First-principles data

With r²SCAN ΔSCF on r²SCAN+rVV10 geometries, we obtain for a Hf atom (bonded to 4 Cl, and to 2 O of the surface) of intact adsorbed HfCl4 on hydroxyl-covered monoclinic HfO2(-111) with OH densities of 2.3 nm⁻² (terminal) and 2.3 nm⁻² (bridging) (adsorbed at an areal density of 0.76/nm²) (remark: not checked against measurements; partly dissociated, with a bond stretched by over 18%; at best metastable, as a reacted form is lower; a bond of the surface opens; less sure for a transition metal in a compound) a Hf 4f7/2 chemical shift referenced to the hafnium atom bonded to 4 Cl in the free HfCl4 molecule of -2.26 eV, an initial-state Hf 4f7/2 chemical shift referenced to Hf bonded to 4 Cl atoms in the free HfCl4 molecule of -1.11 eV and a final-state term of ΔBE(Hf 4f7/2) vs. gas-phase HfCl4 (reference Hf bonded to 4 Cl) of -1.15 eV.
With PBEsol ΔSCF on r²SCAN+rVV10 geometries, we obtain for a Hf atom (in C4H12HfO4; bonded to 4 O, and to O of the surface) of reacted Hf(OMe)4 (split into C3H9HfO3 (on O) and CH3O (on Si)) on am-SiO2 with a surface F concentration of 4.1 at./nm² (adsorbed at an areal density of 0.69/nm²) (remark: not checked against measurements; one small patch, and a learned potential made the glass; the surface is metastable, as it has a lower form; other products may be lower; less sure for a transition metal in a compound) a core-level Hf 4f7/2 binding-energy shift (relative to Hf bonded to 4 O in gaseous Hf(OMe)4) of 0.44 eV.